DFT results

Calculations on intermetallic Ru₃Ga₂Al (space group Cmmm, no. 65) with r²SCAN+SOC yield a density of states within about 0.2 eV of the Fermi level of 0.809 states/eV per atom.

With DFT (PBEsol), we obtain for SrPbPt₂F₁₂ (strontium lead platinum fluoride) (space group R3̄m, no. 166) a hole mass (harmonic mean over directions) of 2.127 m_e and an energy of mixing from PbPtF6 and SrPtF6 in the R-3m structure of 0.063 meV/atom.